Calculated properties

| formula | system | functional | remark | harmonic vibrational wavenumber ν̃ [cm⁻¹] | harmonic wavenumber after deuteration (H → D) [cm⁻¹] |
|---|---|---|---|---|---|
| α-cristobalite SiO2(101) with a single-silanol density of 4.9 nm⁻² | band of the C-C stretch of CH3 bonded to C (mixed with the C-C stretch of CH bonded to two C and Ru; the higher in wavenumber of 2 such; one mode per cell) at the reacting site after the step O-H* + Ru(EtCp)(dmpd) → O-Ru(dmpd)* + EtCpH (dmpd = 2,4-dimethylpentadienyl), 1.6 nm² cell | r2SCAN+rVV10 | such values missed their lab check in r2SCAN+rVV10; the product may have lower forms | 1301 | 1287 |